DFT results

ωB97M-V//PBE0-D3(BJ) run on the gas-phase reaction Ru(CO)5 → Ru(CO)4 + CO (remark: this method missed its lab check) finished: ΔG (700 K, 1 bar) = 9 kJ/mol